First-principles data

Compound, Case, Method, Remark, Transition level above valence band of 4H-SiC (+1/-1) [eV]
polar-face SiO2/4H-SiC structure with one Si atom near the interface replaced by P, "in the 4H-SiC, 0.8 Å away from interface 1 with SiO2, Si face (0001)", HISS, one site in one model; the same calculation in HSE06 missed its lab check, 3.23